Relaxed structures from a DFT study of Mo(N(CH3)2)4 adsorbed on Si-terminated tetragonal MoSi2(112)

They can include metastable forms and reference structures, such as a clean host or a free molecule. Learned potentials proposed many of the starting structures, and made any amorphous part.

A slab (C8H24Mo33N4Si80), relaxed in rev-vdW-DF2 with the first 64 atoms held:
149
Lattice="12.8556 0 0 -0.0108 12.8556 0 0 0 27.5" pbc="T T F"
Si 0.033 0.033 6
Si 6.461 0.033 6
Si 3.244 3.247 6
Si 9.672 3.247 6
Si 0.028 6.461 6
Si 6.456 6.461 6
Si 3.239 9.675 6
Si 9.667 9.675 6
Si 4.03 0.817 6.673
Si 10.458 0.817 6.673
Si 0.814 4.031 6.673
Si 7.242 4.031 6.673
Si 4.025 7.245 6.673
Si 10.453 7.245 6.673
Si 0.808 10.459 6.673
Si 7.236 10.459 6.673
Mo 1.63 1.631 7.321
Mo 8.058 1.631 7.321
Mo 4.841 4.845 7.321
Mo 11.269 4.845 7.321
Mo 1.624 8.059 7.321
Mo 8.052 8.059 7.321
Mo 4.836 11.273 7.321
Mo 11.263 11.273 7.321
Si 5.657 2.445 7.968
Si 12.085 2.445 7.968
Si 2.44 5.659 7.968
Si 8.868 5.659 7.968
Si 5.652 8.873 7.968
Si 12.079 8.873 7.968
Si 2.435 12.087 7.968
Si 8.863 12.087 7.968
Si 0.015 0.015 8.641
Si 6.443 0.015 8.641
Si 3.226 3.229 8.641
Si 9.654 3.229 8.641
Si 0.01 6.443 8.641
Si 6.438 6.443 8.641
Si 3.221 9.657 8.641
Si 9.649 9.657 8.641
Mo 4.042 0.829 9.289
Mo 10.47 0.829 9.289
Mo 0.826 4.043 9.289
Mo 7.253 4.043 9.289
Mo 4.037 7.257 9.289
Mo 10.465 7.257 9.289
Mo 0.82 10.471 9.289
Mo 7.248 10.471 9.289
Si 1.642 1.643 9.937
Si 8.069 1.643 9.937
Si 4.853 4.857 9.937
Si 11.281 4.857 9.937
Si 1.636 8.071 9.937
Si 8.064 8.071 9.937
Si 4.847 11.285 9.937
Si 11.275 11.285 9.937
Si 5.639 2.427 10.609
Si 12.066 2.427 10.609
Si 2.422 5.641 10.609
Si 8.85 5.641 10.609
Si 5.633 8.855 10.609
Si 12.061 8.855 10.609
Si 2.417 12.069 10.609
Si 8.845 12.069 10.609
Mo 0.021 0.025 11.249
Mo 9.662 3.237 11.245
Mo 6.447 6.449 11.249
Mo 6.453 0.026 11.252
Mo 3.238 3.241 11.265
Mo 0.012 6.445 11.255
Mo 3.222 9.658 11.316
Mo 9.661 9.669 11.265
Si 4.046 0.799 11.849
Si 10.444 0.81 11.844
Si 0.864 4.004 11.823
Si 7.234 4.018 11.844
Si 10.426 7.295 11.822
Si 7.218 10.475 11.849
Si 4.033 7.243 11.874
Si 0.807 10.467 11.874
Si 1.592 8.026 12.532
Si 11.213 4.79 12.559
Si 8.053 1.626 12.775
Si 1.628 1.658 12.765
Si 4.842 4.863 12.757
Si 8.079 8.057 12.765
Si 4.842 11.279 12.762
Si 11.282 11.274 12.756
Mo 5.614 2.413 13.166
Mo 12.032 2.421 13.166
Mo 8.844 5.607 13.166
Mo 2.397 5.657 13.175
Mo 5.618 8.829 13.161
Mo 12.077 8.829 13.174
Mo 8.831 12.044 13.166
Mo 2.391 12.053 13.162
Si 0.05 0.027 13.829
Si 9.631 3.205 13.843
Si 6.45 6.476 13.828
Si 6.443 0.015 13.855
Si 3.203 3.318 13.884
Si 9.738 9.634 13.884
Si 0.376 4.375 14.146
Si 10.795 6.81 14.146
Si 3.331 9.766 14.105
Si 10.484 0.693 14.317
Si 3.815 0.925 14.303
Si 7.124 4.05 14.318
Si 7.345 10.243 14.303
Si 0.406 6.841 14.408
Si 3.897 7.312 14.466
Si 0.879 10.326 14.467
N 0.668 7.105 16.244
Mo 2.384 8.815 16.186
H 4.774 11.217 16.237
H 3.629 5.174 16.267
N 4.21 7.23 16.276
H 5.562 8.877 16.273
H 11.597 10.055 16.266
N 0.797 10.637 16.277
H 2.441 11.993 16.277
H 1.866 5.362 16.359
H 11.772 8.291 16.362
H 6.315 7.293 16.526
H 0.856 12.742 16.535
H 5.274 5.486 16.813
C 5.428 7.91 16.764
H 11.907 11.698 16.818
C 1.475 11.855 16.768
C 4.239 5.868 16.854
C 12.29 10.663 16.855
C 1.127 5.897 16.957
C 12.313 7.554 16.958
H 0.277 5.214 17.141
H 11.636 6.699 17.14
N 3.502 9.932 17.295
C 4.521 10.956 17.275
H 5.439 10.612 17.79
H 4.178 11.869 17.799
H 3.909 5.872 17.907
H 1.569 6.166 17.932
H 5.383 8.037 17.859
H 12.579 7.996 17.934
H 12.295 10.33 17.907
H 1.605 11.806 17.863
H 2.314 8.727 18.572
C 3.099 9.52 18.631
H 3.942 9.093 19.207
H 2.666 10.356 19.211

A slab (C8H24Mo33N4Si80), relaxed in rev-vdW-DF2 with the first 64 atoms held:
149
Lattice="12.8556 0 0 -0.0108 12.8556 0 0 0 27.5" pbc="T T F"
Si 0.033 0.033 6
Si 6.461 0.033 6
Si 3.244 3.247 6
Si 9.672 3.247 6
Si 0.028 6.461 6
Si 6.456 6.461 6
Si 3.239 9.675 6
Si 9.667 9.675 6
Si 4.03 0.817 6.673
Si 10.458 0.817 6.673
Si 0.814 4.031 6.673
Si 7.242 4.031 6.673
Si 4.025 7.245 6.673
Si 10.453 7.245 6.673
Si 0.808 10.459 6.673
Si 7.236 10.459 6.673
Mo 1.63 1.631 7.321
Mo 8.058 1.631 7.321
Mo 4.841 4.845 7.321
Mo 11.269 4.845 7.321
Mo 1.624 8.059 7.321
Mo 8.052 8.059 7.321
Mo 4.836 11.273 7.321
Mo 11.263 11.273 7.321
Si 5.657 2.445 7.968
Si 12.085 2.445 7.968
Si 2.44 5.659 7.968
Si 8.868 5.659 7.968
Si 5.652 8.873 7.968
Si 12.079 8.873 7.968
Si 2.435 12.087 7.968
Si 8.863 12.087 7.968
Si 0.015 0.015 8.641
Si 6.443 0.015 8.641
Si 3.226 3.229 8.641
Si 9.654 3.229 8.641
Si 0.01 6.443 8.641
Si 6.438 6.443 8.641
Si 3.221 9.657 8.641
Si 9.649 9.657 8.641
Mo 4.042 0.829 9.289
Mo 10.47 0.829 9.289
Mo 0.826 4.043 9.289
Mo 7.253 4.043 9.289
Mo 4.037 7.257 9.289
Mo 10.465 7.257 9.289
Mo 0.82 10.471 9.289
Mo 7.248 10.471 9.289
Si 1.642 1.643 9.937
Si 8.069 1.643 9.937
Si 4.853 4.857 9.937
Si 11.281 4.857 9.937
Si 1.636 8.071 9.937
Si 8.064 8.071 9.937
Si 4.847 11.285 9.937
Si 11.275 11.285 9.937
Si 5.639 2.427 10.609
Si 12.066 2.427 10.609
Si 2.422 5.641 10.609
Si 8.85 5.641 10.609
Si 5.633 8.855 10.609
Si 12.061 8.855 10.609
Si 2.417 12.069 10.609
Si 8.845 12.069 10.609
Mo 0.026 0.019 11.249
Mo 9.656 3.242 11.249
Mo 3.23 9.665 11.243
Mo 6.453 0.018 11.256
Mo 3.229 3.245 11.28
Mo 0.033 6.446 11.299
Mo 6.438 6.452 11.265
Mo 9.656 9.663 11.259
Si 10.449 0.802 11.844
Si 0.793 4.04 11.833
Si 7.238 4.031 11.849
Si 4.023 7.238 11.849
Si 7.234 10.458 11.85
Si 4.025 0.818 11.862
Si 10.453 7.239 11.851
Si 0.812 10.454 11.851
Si 1.628 1.616 12.702
Si 8.061 1.637 12.718
Si 4.845 4.851 12.73
Si 1.625 8.07 12.732
Si 8.058 8.055 12.733
Si 4.852 11.275 12.722
Si 11.265 11.278 12.721
Si 11.294 4.852 12.788
Mo 12.032 2.394 13.134
Mo 5.617 2.397 13.169
Mo 8.824 5.618 13.169
Mo 5.616 8.841 13.158
Mo 12.044 8.832 13.172
Mo 8.824 12.042 13.183
Mo 2.388 12.052 13.179
Mo 2.416 5.618 13.284
Si 12.848 0.047 13.841
Si 9.654 3.244 13.837
Si 3.21 9.679 13.786
Si 3.277 3.208 13.862
Si 6.406 6.449 13.855
Si 9.674 9.643 13.853
Si 6.475 12.849 13.851
Si 0.051 6.446 13.956
Si 10.351 0.837 14.328
Si 7.19 3.988 14.333
Si 10.432 7.147 14.321
Si 7.265 10.287 14.338
Si 0.626 10.53 14.341
Si 4.132 0.6 14.359
Si 0.904 3.726 14.353
Si 3.881 7.323 14.432
H 4.952 4.512 15.919
Mo 2.184 5.611 16.089
N 0.818 3.808 16.199
H 11.792 4.813 16.159
H 0.72 1.684 16.35
N 3.694 7.425 16.265
H 2.09 8.836 16.336
H 12.159 6.848 16.415
H 3.733 9.557 16.394
H 2.364 2.361 16.516
H 11.711 3.092 16.61
H 5.545 6.412 16.59
C 12.302 4.018 16.718
C 3.108 8.706 16.726
C 1.308 2.522 16.765
H 4.623 2.995 16.778
C 4.656 4.097 16.892
H 5.576 8.154 16.929
C 4.962 7.239 17.005
N 3.369 4.618 17.313
C 12.657 7.178 17.332
H 12.71 8.285 17.298
N 1.127 6.594 17.456
H 5.445 4.325 17.636
H 12.357 4.294 17.783
H 3.082 8.727 17.823
H 1.178 2.524 17.856
H 4.751 7.035 18.067
H 12.026 6.903 18.199
C 3.066 4.154 18.661
H 3.252 3.068 18.759
C 1.643 6.941 18.78
H 2.026 4.359 18.934
H 2.707 6.706 18.879
H 1.494 8.014 19.002
H 3.727 4.658 19.393
H 1.087 6.38 19.558
